Computed values

## CH₃NCH₂ adsorbed on Si-terminated NbSi₂(101̄2) precovered with 5.9 N per nm², slab area 1.53 × 10⁻¹⁴ cm² per cell
rev-vdW-DF2 results
remark: the surface itself rearranges; the layer rearranges into a lower form than its reference
closest C(ads)–Si(surf) contact: 1.92 Å
closest N(ads)–Si(surf) contact: 1.75 Å
closest N(ads)–Nb(surf) contact: 2.65 Å
internal C-H bond length of the adsorbate: 1.10 Å
longest C-N bond length in the adsorbate: 1.50 Å

## CpH adsorbed on Si-terminated NiSi2(111) precovered with 15.6 Si per nm², slab area 1.15 × 10⁻¹⁴ cm² per cell
rev-vdW-DF2 results
remark: the surface itself rearranges; the layer rearranges into a lower form than its reference
closest C(ads)–Si(surf) contact: 1.95 Å
maximum C-C bond length within the adsorbate: 1.55 Å